Calculated properties

Task: estimate the PBEsol on HSE06 geometries result for the point defect Zn_La in hexagonal La2O3 (space group P-3m1) (spin-1/2 center with charge -2, near-Cs symmetry) (remark: this charge is never the stable one).
Answer: total net spin on lanthanum atoms 0.19 electrons, total net spin on oxygen atoms 0.39 electrons and total net spin on zinc atoms 0.43 electrons